At the r²SCAN+rVV10 level, the initially bare monoclinic WO3 (001) surface at a HCl coverage of 5.5 nm⁻² (1.08 nm² cell) (remark: from a provisional projection) shows an average Cl–W ICOHP of added Cl bonded to 1 W of -3.99 eV and a mean ICOBI per Cl–W bond, added Cl with 1 W neighbors of 0.64. According to GGA-PBEsol, the band of the wag of BH2 bonded to B (mixed with the wag of H bonded to two B; torsion of BH2 bonded to B; one mode per cell) at the reacting site after the step Si-H* + B2H6 → Si-B2H5* + H2 on Si(100)-(2×1), with one H on each dimer atom (1.2 nm² cell) (remark: the product may have lower forms) has a harmonic normal-mode frequency of 867 1/cm. According to GGA-PBEsol, the band of the scissor of CH2 bonded to C and Zn (one mode per cell) at the reacting site after the step O-SiMe3* + ZnEt2 → O-ZnEt* + SiMe3Et (earlier: SiMe3(NMe2) binds at O-H and loses NMe2 as HNMe2) on α-cristobalite SiO2(101) with a single-silanol density of 4.9 nm⁻² (1.6 nm² cell) (remark: not checked against measurements; the product may have lower forms) has an out-of-plane IR intensity per cell of 5.0 km/mol. According to r2SCAN meta-GGA, a Ga dangling bond (backed by two As and one O) with added NH2 near the interface of Al2O3 on cation-terminated In0.5Ga0.5As(001) (0.3 Å into the In0.5Ga0.5As from interface 2, the lower cation-terminated (001) face of In0.5Ga0.5As against Al2O3) (remark: one site in one model; the site was built around H, so may be tight; a lower structure may be missing; the passivant also bonds to other atoms; not checked against measurements) has a dissociation energy into the defect plus a free NH2 radical (positive if bound), charge 0 conserved of 3.42 eV, an E_bind (> 0 for bound) with respect to free NH2•, EF at VBM(In0.5Ga0.5As) of 2.55 eV, a binding energy (positive if bound) relative to a free NH2 radical, Fermi level at mid-gap of In0.5Ga0.5As of 2.65 eV and a NH2 binding energy (positive = bound), free-radical reference, Fermi level at the bottom of the In0.5Ga0.5As conduction band of 2.75 eV.